DFT results

Within HSE06, Cs₂Li₃GaO₄ (Ibam) is found to have a calculated min. direct gap of 5.54 eV.

Within r2SCAN, Cu₃Mn₂In₃Te₈ (C2) is found to have a calculated min. direct gap of 0.64 eV.

Within HSE06, CaS₂O₆ (R-3m) is found to have a calculated min. direct gap of 7.29 eV, a mass per unit volume of 2.11 g/cm3 and an energy relative to competing phases of 44 meV per atom.

Mg₂(SO₄)(TeO₃) (P1) was studied in HSE06, where its calculated min. direct gap equals 6.11 eV.

K₂Ba₅Sb₄ (P-42m) was studied in HSE06, where its calculated min. direct gap equals 1.65 eV.

Cs₄PtCO₃ (Cm) was studied in HSE06, where its calculated min. direct gap equals 3.05 eV.

Ba₃Sm₄O₉ (R3) was studied in HSE06 (remark: 4f levels left out), where its calculated min. direct gap equals 4.66 eV.

Within HSEsol, alpha-CsSnBr₃ is found to have a calculated min. direct gap of 0.62 eV, a bandgap calculated with spin–orbit coupling (SOC) of 0.24 eV, a mass per unit volume of 4.24 g/cm3 and an energy relative to competing phases of 6 meV per atom.